First-principles data

| Formula | Symmetry | Functional | DOS within ~0.2 eV of EF [states/eV per atom] |
|---|---|---|---|
| WPtRu | #129 | r2SCAN meta-GGA | 0.551 |